SrNi4O8 in R-3m / PET-OMat-S (machine-learned potential) (remark: doubtful: the cell is unstable against strain in DFT) / VRH shear modulus G: 43.20 GPa / VRH Young's modulus: 110.9 GPa / single-crystal elastic constant C11: 208.4 GPa / single-crystal elastic constant C12: 56.91 GPa / single-crystal elastic constant C13: 32.56 GPa / single-crystal elastic constant C33: 131.7 GPa
BaSrPt2Al12 in I4/mmm / PET-MAD-S 1.6 (machine-learned potential) / VRH shear modulus G: 49.30 GPa / VRH Young's modulus: 121.9 GPa / maximum zone-centre phonon frequency ω_max of the modelled cell: 384.5 cm⁻¹ / enthalpy of mixing ΔH_mix from the P4/mmm end members BaPtAl₆ and SrPtAl₆: 1.885 meV/atom / Poisson's ratio (Hill): 0.236 / polycrystalline longitudinal sound velocity: 5.455 km/s
Rh₃CoGa₄ in P4/mmm, tetragonal / PET-OMat-S (machine-learned potential) / VRH shear modulus G: 61.03 GPa / VRH Young's modulus: 163.7 GPa / single-crystal elastic constant C11: 235.5 GPa / single-crystal elastic constant C12: 140.1 GPa / single-crystal elastic constant C13: 138.8 GPa / single-crystal elastic constant C33: 240.0 GPa
Sb2SeTe2 in C2/m / PET-OMAD-S+D3(BJ) (machine-learned potential) / VRH shear modulus G: 20.83 GPa / VRH Young's modulus: 54.32 GPa / Poisson's ratio (Hill): 0.304
chalcopyrite CdSiSb₂ / SevenNet-l3i5 (machine-learned potential) / VRH shear modulus G: 12.94 GPa / VRH Young's modulus: 35.15 GPa / single-crystal elastic constant C11: 55.22 GPa / single-crystal elastic constant C12: 35.67 GPa / single-crystal elastic constant C13: 35.37 GPa / single-crystal elastic constant C33: 50.33 GPa
K2Hg2AsSb in P3m1 / DFT (PBEsol) / VRH shear modulus G: 16.01 GPa / VRH Young's modulus: 39.65 GPa / single-crystal elastic constant C11: 79.99 GPa / single-crystal elastic constant C12: 32.05 GPa / single-crystal elastic constant C13: 8.07 GPa / single-crystal elastic constant C33: 23.03 GPa
SrYAgSTe₂ in Cmcm, orthorhombic / PET-MAD-S 1.6 (machine-learned potential) / VRH shear modulus G: 26.70 GPa / VRH Young's modulus: 67.35 GPa / Poisson's ratio (Hill): 0.261 / polycrystalline longitudinal sound velocity: 3.822 km/s / transverse wave speed c_T in a polycrystalline solid: 2.172 km/s / elastic-constant Debye temperature T_D: 236.9 K
V₅RhPt₄ in P4/mmm, tetragonal / PET-OMat-S (machine-learned potential) / VRH shear modulus G: 122.8 GPa / VRH Young's modulus: 312.2 GPa / single-crystal elastic constant C11: 470.8 GPa / single-crystal elastic constant C12: 58.32 GPa / single-crystal elastic constant C13: 157.4 GPa / single-crystal elastic constant C33: 359.5 GPa
Mg₂Cd₂S₃Se in Cm, monoclinic / DFT (PBEsol) / VRH shear modulus G: 16.45 GPa / VRH Young's modulus: 44.97 GPa / Poisson's ratio (Hill): 0.366 / polycrystalline longitudinal sound velocity: 4.526 km/s / transverse wave speed c_T in a polycrystalline solid: 2.078 km/s
Ba₄Se₃Te in Pmmm, orthorhombic / MACE-MPA-0 (machine-learned potential) / VRH shear modulus G: 21.69 GPa / VRH Young's modulus: 54.19 GPa / Poisson's ratio (Hill): 0.249 / polycrystalline longitudinal sound velocity: 3.649 km/s / transverse wave speed c_T in a polycrystalline solid: 2.108 km/s / elastic-constant Debye temperature T_D: 205.7 K
MgAlNO in Pca2₁, orthorhombic / SevenNet-0 (machine-learned potential) / VRH shear modulus G: 71.19 GPa / VRH Young's modulus: 184.7 GPa / Poisson's ratio (Hill): 0.297
Sc₈Au₆InSn in C2/m, monoclinic / PET-OMAD-S (machine-learned potential) / VRH shear modulus G: 30.54 GPa / VRH Young's modulus: 82.95 GPa / maximum zone-centre phonon frequency ω_max of the modelled cell: 240.5 cm⁻¹ / enthalpy of mixing ΔH_mix from the R3̄m end members Sc₄Au₃In and Sc₄Au₃Sn: -0.807 meV/atom / Poisson's ratio (Hill): 0.358 / polycrystalline longitudinal sound velocity: 3.829 km/s